Computed values

Formula	Space group	System	Theory	Remark	Principal ⁸⁹Y hyperfine value (smallest in size) [MHz]	Principal ⁸⁹Y hyperfine value (middle in size) [MHz]	Principal ⁸⁹Y hyperfine value (largest in size) [MHz]
alpha-Al$_2$O$_3$	-	substitutional Y impurity at the Al site complexed with an O self-interstitial, charge +2, spin 1, about C1 symmetry, nucleus: Y with 8 O at 2.07 to 2.96 Å, part of the defect, 4.21 Å from the atom with the most spin	DFT-HSE06	the isotropic part lacks core polarization	-1.53	-2.10	-5.37
cubic Y2O3	Ia-3	Hf on Y's site next to Zr on Y's site, charge +1, spin 1/2, on the Y site with 6 O at a mean 2.28 Å and the Y site with 6 O at a mean 2.28 Å, about C1 symmetry, nucleus: Y with 6 O at 2.24 to 2.36 Å, 3.83 Å from the atom with the most spin	DFT-HSE06	hardly checked against measurements for such a metal; the isotropic part lacks core polarization	-3.26	-4.14	-8.88